First-principles data

| Formula | Symmetry | System | Theory | Remark | Result |
|---|---|---|---|---|---|
| CaIrIn4 | Pmma | r2SCAN structure, axes b < c < a | r²SCAN + Boltzmann transport with a constant mean free path | this method missed its lab check | 295 K ordinary Hall coeff. (low field, B along a, − for electrons, + for holes) 8.01 ×10⁻¹⁰ m³/C; low-field ordinary Hall constant at 295 K for a field applied along the b direction (positive if hole-like) 2.14 ×10⁻¹⁰ m³/C; low-field ordinary Hall coefficient R$_H$ at 295 K for B ∥ c 9.83 ×10⁻¹⁰ m³/C; orientationally averaged weak-field ordinary Hall coefficient at 295 K 6.66 ×10⁻¹⁰ m³/C |
| β-ZrSi | Cmcm | r2SCAN structure, axes c < a < b | PBEsol + Boltzmann transport with a constant mean free path | the same calculation in r2SCAN missed its lab check; a component's sign depends on the scattering that is assumed | 295 K ordinary Hall coeff. (low field, B along a, − for electrons, + for holes) -12.2 ×10⁻¹⁰ m³/C; low-field ordinary Hall constant at 295 K for a field applied along the b direction (positive if hole-like) -1.18 ×10⁻¹⁰ m³/C; low-field ordinary Hall coefficient R$_H$ at 295 K for B ∥ c -17.8 ×10⁻¹⁰ m³/C; orientationally averaged weak-field ordinary Hall coefficient at 295 K -10.4 ×10⁻¹⁰ m³/C |
| ZrCu$_4$Ag | F-43m | r2SCAN structure | PBEsol + Boltzmann transport with a constant relaxation time | the same calculation in r2SCAN missed its lab check on Hall coefficients for a constant mean free path; the mean Hall coefficient's sign depends on the scattering that is assumed | ordinary R$_H$ (295 K, B → 0) -0.351 ×10⁻¹⁰ m³/C |
| cubic Laves phase YRh$_2$ | - | r2SCAN structure | LAK + Boltzmann transport with a constant relaxation time | the same calculation in r2SCAN missed its lab check on Hall coefficients for a constant mean free path | ordinary R$_H$ (295 K, B → 0) 1.01 ×10⁻¹⁰ m³/C |
| CaAuCd | Pnma | r2SCAN structure, axes b < a < c | r²SCAN + Boltzmann transport with a constant mean free path | this method missed its lab check; a component's sign depends on the scattering that is assumed; the bands' parts of the mean Hall coefficient nearly cancel, so unequal scattering could change even its sign | 295 K ordinary Hall coeff. (low field, B along a, − for electrons, + for holes) 3.04 ×10⁻¹⁰ m³/C; low-field ordinary Hall constant at 295 K for a field applied along the b direction (positive if hole-like) -2.13 ×10⁻¹⁰ m³/C; low-field ordinary Hall coefficient R$_H$ at 295 K for B ∥ c 1.43 ×10⁻¹⁰ m³/C; orientationally averaged weak-field ordinary Hall coefficient at 295 K 0.778 ×10⁻¹⁰ m³/C |
| YCu2Ge2 | I4/mmm | r2SCAN structure | r²SCAN + Boltzmann transport with a constant mean free path | this method missed its lab check | 295 K ordinary Hall coeff. (low field, B along a, − for electrons, + for holes) 4.39 ×10⁻¹⁰ m³/C; low-field ordinary Hall coefficient R$_H$ at 295 K for B ∥ c 1.60 ×10⁻¹⁰ m³/C; orientationally averaged weak-field ordinary Hall coefficient at 295 K 3.46 ×10⁻¹⁰ m³/C |
| LaRu$_3$Si$_2$ | P6/mmm | r2SCAN structure | r²SCAN with spin–orbit coupling + Boltzmann transport with a constant mean free path | the same calculation in r2SCAN missed its lab check; the mean Hall coefficient's sign depends on the scattering that is assumed; so anisotropic that a polycrystal's value can lie far from the mean | 295 K ordinary Hall coeff. (low field, B along a, − for electrons, + for holes) 2.10 ×10⁻¹⁰ m³/C; low-field ordinary Hall coefficient R$_H$ at 295 K for B ∥ c -17.5 ×10⁻¹⁰ m³/C; orientationally averaged weak-field ordinary Hall coefficient at 295 K -4.43 ×10⁻¹⁰ m³/C |
| half-Heusler LiInSn | F-43m | - | r²SCAN + Boltzmann transport with electron-phonon scattering | this method missed its lab check on Hall coefficients for a constant mean free path; its Fermi surface is small, so slight doping could change this greatly; may not be converged | ordinary R$_H$ (295 K, B → 0) -216 ×10⁻¹⁰ m³/C; Hall mobility limited by electron-phonon scattering at T = 295 K 460 cm2/V·s |
| orthorhombic PtGe | - | r2SCAN structure, axes b < a < c | PBEsol + Boltzmann transport with a constant mean free path | the same calculation in r2SCAN missed its lab check; the mean Hall coefficient's sign depends on the scattering that is assumed | 295 K ordinary Hall coeff. (low field, B along a, − for electrons, + for holes) -0.254 ×10⁻¹⁰ m³/C; low-field ordinary Hall constant at 295 K for a field applied along the b direction (positive if hole-like) -2.84 ×10⁻¹⁰ m³/C; low-field ordinary Hall coefficient R$_H$ at 295 K for B ∥ c -0.047 ×10⁻¹⁰ m³/C; orientationally averaged weak-field ordinary Hall coefficient at 295 K -1.05 ×10⁻¹⁰ m³/C |
| Zr2PdSb3 | P-4m2 | r2SCAN structure | r²SCAN with spin–orbit coupling + Boltzmann transport with a constant mean free path | the same calculation in r2SCAN missed its lab check; a component's sign depends on the scattering that is assumed; so anisotropic that a polycrystal's value can lie far from the mean | 295 K ordinary Hall coeff. (low field, B along a, − for electrons, + for holes) 4.76 ×10⁻¹⁰ m³/C; low-field ordinary Hall coefficient R$_H$ at 295 K for B ∥ c 1.80 ×10⁻¹⁰ m³/C; orientationally averaged weak-field ordinary Hall coefficient at 295 K 3.77 ×10⁻¹⁰ m³/C |
| Rb$_3$Au$_7$ | Cmmm | r2SCAN structure, axes a < c < b | r²SCAN + Boltzmann transport with a constant relaxation time | this method missed its lab check on Hall coefficients for a constant mean free path; a component's sign depends on the scattering that is assumed; so anisotropic that a polycrystal's value can lie far from the mean | 295 K ordinary Hall coeff. (low field, B along a, − for electrons, + for holes) -1.30 ×10⁻¹⁰ m³/C; low-field ordinary Hall constant at 295 K for a field applied along the b direction (positive if hole-like) 0.659 ×10⁻¹⁰ m³/C; low-field ordinary Hall coefficient R$_H$ at 295 K for B ∥ c 8.29 ×10⁻¹⁰ m³/C; orientationally averaged weak-field ordinary Hall coefficient at 295 K 2.55 ×10⁻¹⁰ m³/C |
| LiRh$_3$ | Imm2 | r2SCAN structure, axes a < c < b | PBEsol + Boltzmann transport with a constant mean free path | the same calculation in r2SCAN missed its lab check; so anisotropic that a polycrystal's value can lie far from the mean | 295 K ordinary Hall coeff. (low field, B along a, − for electrons, + for holes) 0.664 ×10⁻¹⁰ m³/C; low-field ordinary Hall constant at 295 K for a field applied along the b direction (positive if hole-like) 0.698 ×10⁻¹⁰ m³/C; low-field ordinary Hall coefficient R$_H$ at 295 K for B ∥ c 1.35 ×10⁻¹⁰ m³/C; orientationally averaged weak-field ordinary Hall coefficient at 295 K 0.906 ×10⁻¹⁰ m³/C |